an isolated slab with 6 metal-atom layers built from bulk P21/c Hf0.5Zr0.5O2 in the (-111) orientation (Dy-doped on Hf sites, 2 Dy and 1 O vacancy per 44 Å² cell, Hf and Zr alternating by plane, bare, dopants in the outermost cation layer) was studied in PBEsol on r2SCAN+rVV10 geometries (remark: the same calculation in r2SCAN+rVV10 missed its lab check), where its segregation energy from the film's middle (negative if favorable) equals -0.984 eV per Dy.
a free-standing rutile (P42/mnm) TiO2(110) slab with 6 cation layers ((2×1) surface supercell, unpassivated, 2 Dy_Ti + 1 V_O per 38 Å², dopants in the top cation layer) was studied in LDA on r2SCAN+rVV10 geometries (remark: the same calculation in r2SCAN+rVV10 missed its lab check; includes a lasting rearrangement of the host), where its segregation energy from the film's middle (negative if favorable) equals -0.472 eV per Dy.
Within r2SCAN on r2SCAN+rVV10 geometries, a free-standing (100) film of 6 cation layers cut from polar orthorhombic (Pca21) HfO2 (polar axis c, 1×2 cell, bare, doped with 2 Dy for Hf and 1 O vacancy per 51 Å² cell, dopants in the outermost cation layer) (remark: the same calculation in r2SCAN+rVV10 missed its lab check; the doped film is only metastable; the doped film is only metastable with the dopants in the middle; includes a rearrangement of a face with the dopants in the middle) is found to have a segregation energy from the film's middle (negative if favorable) of -0.571 eV per Dy.